Computed values

Within TASK, N on O's site near the interface of amorphous Al2O3 on amorphous InGa3Zn2O8 (0.2 Å into the amorphous InGa3Zn2O8 from interface 1, at a site bonded to 1 Al + 1 Ga + 1 Zn) (remark: one site in one model; a nearby site is lower; a lower state of another sort isn't counted; includes a wider rearrangement of the stack; not converged with the cell's size; the same calculation in HSE06 missed its lab check) is found to have a +3/+2 CTL referenced to the VBM of amorphous InGa3Zn2O8 of 1.37 eV.